We ran r²SCAN with HSE06 band edges on platinum at an interstitial site in cubic Sc2O3 (remark: a further charge may be stable; a lower state may be missing; the guest may have taken a host atom's site) and found that its lower limit of the stable charge states is -2 e.

When interstitial Ti in Mg3CdTe4 (P-43m) (an ordered alloy) is calculated with r²SCAN+rVV10 with HSE06 band edges (remark: a lower state may be missing; a further charge may be stable), the lower limit of the stable charge states is 0.00 e.